Computed values

crystal, space group, theory, result
C10H6N4O4S2, P21/c, r2SCAN+rVV10, mh* along b 1.1 m_e; effective hole mass parallel to a 1.5 m_e
RbNiPS4, #140, r2SCAN+rVV10, cell volume per atom 27.2 Å³ per atom